DFT results

We ran DFT (PBE) on CsMgBi (P4/nmm) and found that its volume is 39.9 Å³/atom.